BAlPSb (I2₁2₁2₁) was studied in PET-OMat-S (machine-learned potential), where its E_f equals 0.05 eV/atom.
Y2Mn3NiSi4 (P-4m2) was studied in DFT-HSE06 (remark: doubtful), where its E_f equals -0.63 eV/atom.
Hf₂NbSe₂Te₄ (P3m1) was studied in DFT-r2SCAN (remark: doubtful: it includes the strain energy of another functional's geometry), where its E_f equals -0.80 eV/atom.
GaBAl₃O₈ (Cm) was studied in mBEEF (remark: doubtful: it includes the strain energy of another functional's geometry), where its E_f equals -2.66 eV/atom.
Within r2SCAN+rVV10, ordered Zr₀.₂Ti₀.₈Se₂ (P3̄m1) is found to have an E_f of -1.35 eV/atom.
Pb3ZrSn2O9 (Cm) was studied in DFT-r2SCAN, where its E_f equals -2.01 eV/atom.
orthorhombic RuB₂ was studied in DFT-r2SCAN, where its E_f equals -0.31 eV/atom.
Al₄Nb₂Y (I4/mmm) was studied in DFT-HSE06, where its E_f equals -0.52 eV/atom.
Within DFT-r2SCAN, W₂VSe₄Te₂ (P3m1) (remark: doubtful: it includes the strain energy of another functional's geometry) is found to have an E_f of -0.49 eV/atom.
Within PET-OMat-S (machine-learned potential), SnCsPBr₆ (P312) is found to have an E_f of -0.92 eV/atom.
Within DFT-r2SCAN, NbCoBa₂O₆ (Fm3̄m) is found to have an E_f of -2.75 eV/atom.
Ni₃Ru₄Ir (P2/m) was studied in r2SCAN+rVV10, where its E_f equals 0.15 eV/atom.
Within DFT-HSE06, NaPbLaBr6 (P3) is found to have an E_f of -1.74 eV/atom.
ordered Si₀.₄Ge₀.₆ (R3m) was studied in DFT-PBEsol, where its E_f equals 0.01 eV/atom.
Within DFT-PBEsol, Al₄Rh₃ (R3̄m) is found to have an E_f of -0.91 eV/atom.
Within DFT-PBEsol, Al₄NiCoRh₂ (P4/mmm) is found to have an E_f of -0.85 eV/atom.
In₂Fe₃Si₄ (Cmcm) was studied in PET-OMat-S (machine-learned potential), where its E_f equals -0.11 eV/atom.
Within DFT-HSE06, Ir₂Mg₄YSr (Amm2) is found to have an E_f of -0.39 eV/atom.
Cr₃HfC₂N₂ (C2/m) was studied in r2SCAN+rVV10 (remark: doubtful: it includes the strain energy of another functional's geometry), where its E_f equals -0.38 eV/atom.
Within LAK, FeYSr₂O₆ (Fm3̄m) is found to have an E_f of -2.75 eV/atom.
Be₄CsSb₃ (P4/mmm) was studied in mBEEF, where its E_f equals 0.03 eV/atom.
Within DFT-HSE06, Co₂PdPt₂Mn (P4mm) (remark: doubtful: it includes the strain energy of another functional's geometry) is found to have an E_f of -0.27 eV/atom.
Within PET-OMAD-S (machine-learned potential), ordered SnS₀.₅Se₀.₅ (P4/mmm) is found to have an E_f of -0.44 eV/atom.
BiIn₂Zr₁₂As (Fm3̄) was studied in DFT-r2SCAN, where its E_f equals -0.34 eV/atom.